We ran DFT-PBEsol on BaLaNi2P2 (space group P-3m1) and found that its bulk elastic modulus is 94 GPa.

When TiBa$_{2}$OS$_{3}$ (space group Immm) is calculated with DFT-PBEsol, the bulk elastic modulus is 75 GPa.

We ran DFT-r2SCAN on CrV$_{3}$ (space group Fm$\bar{3}$m) and found that its bulk elastic modulus is 215 GPa.

We ran HSE06+D3(BJ) on ScHBrI (space group R3m) and found that its bulk elastic modulus is 37 GPa.

We ran DFT-r2SCAN on scheelite-type WCaO$_{4}$ and found that its bulk elastic modulus is 85 GPa. Measurements on it find a bulk modulus of 78 GPa.

When Rb4CdP2 (space group R-3m) is calculated with DFT-PBEsol, the bulk elastic modulus is 16 GPa.

We ran PET-OMat-S (machine-learned potential) on Ga$_{2}$IrRuY (space group I$\bar{4}$m2) and found that its bulk elastic modulus is 127 GPa.

When AlCu$_{2}$BSe$_{4}$ (space group I$\bar{4}$) is calculated with SevenNet-l3i5+D3(BJ) (machine-learned potential), the bulk elastic modulus is 73 GPa.

When Ag2CdSiS2Se2 (space group Fmm2) is calculated with PET-OMat-S (machine-learned potential), the bulk elastic modulus is 51 GPa.

We ran PET-OMat-S (machine-learned potential) on Cu$_{4}$PtHf (space group F$\bar{4}$3m) and found that its bulk elastic modulus is 162 GPa.

When ordered In$_{0.5}$Al$_{0.5}$Bi (space group Pmmn) is calculated with DFT-r2SCAN, the bulk elastic modulus is 50 GPa.

When ordered Sn$_{0.25}$Ge$_{0.75}$Se$_{2}$ (space group P$\bar{4}$) is calculated with DFT-PBEsol, the bulk elastic modulus is 17 GPa.

When PdPtMg$_{2}$ (space group Cmmm) is calculated with DFT-PBEsol, the bulk elastic modulus is 122 GPa.

We ran PET-OMAD-S (machine-learned potential) on ordered Ga$_{0.8}$Al$_{0.2}$As$_{0.2}$Sb$_{0.8}$ (space group R3m) and found that its bulk elastic modulus is 51 GPa.

We ran DFT-PBEsol on γ-AlTi and found that its bulk elastic modulus is 121 GPa. Measurements on AlTi (γ, P4/mmm) find a bulk modulus of 111 GPa.

When Al$_{2}$CoFe (space group Fm$\bar{3}$m) is calculated with DFT-PBEsol, the bulk elastic modulus is 195 GPa.